DFT results

Crystal & Theory & d(Bi-S) to the leaving ligand in the reactant [angstrom] & Overall Wiberg-Mayer bond order between the leaving ligand and the rest of the complex & Inverse compliance constant of the breaking bond [N/m] & Total Bader charge of the departing ligand in the reactant complex [e] & Unrelaxed electronic dissociation energy [kJ mol⁻¹] \\
\hline
gas-phase reaction BiH2(SH) → BiH2 + SH & PBE0-D3(BJ) & 2.521 & 0.95 & 167 & -0.39 & 247 \\